1. SnTiS₄ in #74, (110)-oriented surface, t_film = 5.1 Å: MACE-MPA-0+D3(BJ) (machine-learned potential) surface energy 0.55 J m-2
2. hexagonal GeSb2Te4 in R-3m, (10-11) surface, 7.5 Å film: DFT-PBE surface energy 0.21 J m-2
3. Cd₂CaP₂ in #164, (112̄0)-oriented surface, t_film = 4.3 Å: DFT-PBE (remark: doubtful: it includes the strain energy of another functional's geometry) surface energy 0.65 J m-2
4. Hg₂CdTe₃ in #156, (112̄0)-oriented surface, t_film = 9.2 Å: PET-OMAD-S (machine-learned potential) surface energy 0.18 J m-2
5. GaAl2As3 in P3m1, (11-20) surface, 8.0 Å film: PET-OMAD-S+D3(BJ) (machine-learned potential) surface energy 1.01 J m-2
6. AlNi in #166, (101̄0)-oriented surface, t_film = 7.0 Å: DFT-PBE (remark: doubtful: it includes the strain energy of another functional's geometry) surface energy 1.62 J m-2
7. Ni₃Pt in #15, (001)-oriented surface, t_film = 3.7 Å: DFT (LDA) (remark: doubtful: it includes the strain energy of another functional's geometry) surface energy 2.85 J m-2
8. Pt₂GeSi in #51, (100)-oriented surface, t_film = 7.4 Å: DFT-r2SCAN surface energy 0.72 J m-2
9. rutile-type SiO₂, (110)-oriented surface, t_film = 8.9 Å: DFT-r2SCAN surface energy 1.51 J m-2; vs measured: SiO2 (phase not stated): mean surface energy = 0.307 J/m² (silica)
10. GaInAg₂Se₄ in #82, (100)-oriented surface, t_film = 15.0 Å: DFT-PBEsol surface energy 0.59 J m-2
11. Cu, (311)-oriented surface, t_film = 14.0 Å: DFT-PBEsol surface energy 1.95 J m-2; vs measured: Cu (Fm-3m): mean surface energy = 1.72 J/m² (solid at melting point)
12. ZrHf₂CN₂ in #44, (010)-oriented surface, t_film = 9.2 Å: PET-OMAD-S (machine-learned potential) surface energy 1.58 J m-2
13. Cd₂SSe in #156, (112̄0)-oriented surface, t_film = 8.4 Å: optB86b-vdW (remark: doubtful: it includes the strain energy of another functional's geometry) surface energy 0.43 J m-2
14. AlGaP₂ in #156, (112̄0)-oriented surface, t_film = 5.8 Å: rSCAN (remark: doubtful: it includes the strain energy of another functional's geometry) surface energy 0.93 J m-2
15. δ-WN in P-6m2, (11-20) surface, 8.6 Å film: DFT-PBE surface energy 1.67 J m-2
16. Hg₂SeTe in #26, (010)-oriented surface, t_film = 7.7 Å: DFT-PBEsol surface energy 0.14 J m-2